DFT results

## orthorhombic MgCoSnO4 (magnesium cobalt tin oxide) (Pnma)
PBE+U results
net magnetic moment μ: 0.43 μ_B/atom

## rhombohedral BiFeO3 (bismuth iron oxide) (R3c), +1% biaxial strain parallel to (10-10)
LDA results
net magnetic moment μ: 0.54 μ_B/atom
experiment: BiFeO3 (perovskite): saturation moment per atom 0.01 μB (in a saturating field, 5 K, weak ferromagnetism of canted antiferromagnet, epitaxial film, SQUID magnetometry)

## rhombohedral intermetallic MnFeCo3Ni3 (R-3m)
PBEsol results
net magnetic moment μ: 1.40 μ_B/atom

## Bi2CrS2Te2, ultrathin sheet
HSE06 results
net magnetic moment μ: 0.57 μ_B/atom

## Mn2ZrTiO6 (R3), +1% uniaxial strain along [1-100]
PBE+U results
net magnetic moment μ: 0.00 μ_B/atom

## Mg4CePtAg2 (R-3m)
PBEsol results
net magnetic moment μ: 0.12 μ_B/atom

## FeBr2 (iron bromide), ultrathin sheet, biaxially strained in plane by +1%
PBE results
net magnetic moment μ: 1.33 μ_B/atom

## tetragonal VMnP (vanadium manganese phosphide) (P4/nmm)
r2SCAN results
remark: doubtful
net magnetic moment μ: 0.32 μ_B/atom

## hexagonal Co7Ge4 (cobalt germanide) (P-6m2)
AM05 results
net magnetic moment μ: 0.19 μ_B/atom

## tetragonal intermetallic MnFe2Pd3 (P4/mmm), shear strain of +4.5% between the [001] and [100] directions
PBEsol results
net magnetic moment μ: 1.84 μ_B/atom

## tetragonal intermetallic Mn3Cu3ZnAl5 (P4mm)
PBE results
net magnetic moment μ: 0.54 μ_B/atom

## orthorhombic intermetallic RuCoPdNi (Pmmm)
PBE results
net magnetic moment μ: 1.05 μ_B/atom